DFT results

| crystal | case | method | remark | result |
|---|---|---|---|---|
| reaction of the HF₂⁻ anion with Ti(OH)₃–OTi(OH)₃ (model compound for TiO₂) that cleaves the Ti–O linkage in water | 3 further explicit waters, etchant at 1 mol/L, a path on which the metal first binds the new group | ωB97M-V/SMD//B3LYP-D4 | this method missed its lab check; includes the metal's uptake of water; the metal may hold too few waters; forms with a further bridge, which can be much lower, were left out | electronic energy of the third intermediate relative to the separated reactants (with the bond whole and a new group other than water on the metal) -128.3 kJ/mol; ΔE_elec of TS4 (Ti–O cleavage) vs. separated reactants -105.0 kJ/mol; electronic energy change from the isolated reactants to the product complex -116.1 kJ/mol |
| amorphous SiO₂ slab bearing 4.1 OH per square nanometer of surface | band of the C-C stretch of CH bonded to two C and Hf (the higher in wavenumber of 2 such; 2 modes per cell) at the reacting site before the step O-H* + O-Hf(C5H5)(NMe2)2* → (O)2Hf(C5H5)(NMe2)* + HNMe2 (earlier: HfCp(NMe2)3 binds at O-H and loses NMe2 as HNMe2), 1.5 nm² cell | PBEsol | such values missed their lab check in r2SCAN+rVV10; one small patch, and a learned potential made the glass | intensity-weighted average harmonic wavenumber 1376 cm⁻¹ |